Computed values

[DFT (PBEsol)] Cu3AgO2 [R-3m, #166] (remark: doubtful): mean high-frequency relative permittivity = 9.496, static refractive index n(0) averaged over directions = 3.082
[HSE06@PBE] Ge2Si [C2/c, #15]: calculated lowest direct band-gap energy E_dir = 1.176 eV